Calculated properties

- KMgBe$_{2}$F$_{8}$ (space group P$\bar{1}$): HSE06 max. abs. magnetic moment per F atom (within atomic spheres) 0.44 Bohr magnetons
- Li$_{3}$Ge$_{2}$Cl$_{7}$ (space group Cmc2$_{1}$): r²SCAN electron DOS effective mass 3.4 m0, conduction-band effective DOS at room temperature 1.6e+20 cm⁻³, energy separation between the two lowest conduction bands 0.00 eV, effective mass of holes 1.7 m0, m$_{dh}$* 1.5 m0, 300 K effective density of valence-band states N$_{V}$ 4.6e+19 cm⁻³